{"formula": "platinum diffusion in bulk face-centered cubic iridium", "xc": "DFT (PBEsol)", "remark": "the same calculation in r2SCAN missed its lab check", "Pt_Ir–V_Ir pair migration barrier [eV]": 2.79}